Calculations on the band of the skeletal bend at N bonded to two C, Hf and Si (one mode per cell) at the reacting site after the step Hf-O-H* + SiH(NMe2)3 → Hf-O-SiH(NMe2)2* + HNMe2 (earlier: HfCl4 binds at O-H and loses Cl as HCl, then H2O replaces the grafted group's Cl with OH, releasing HCl (three times)) on α-cristobalite SiO2(101) with 4.9 single silanols per nm² (1.6 nm² cell) with PBEsol (remark: not checked against measurements; the product may have lower forms; rough, from few k-points) yield an absolute IR intensity A per cell (E ∥ surface, both directions summed) of 14 km/mol.